Calculated properties

With HSE06, we obtain for 4H-Cu (P6_3/mmc, #194) (remark: doubtful: it includes the strain energy of another functional's geometry) an energy relative to the fcc structure of 1.93 meV/atom.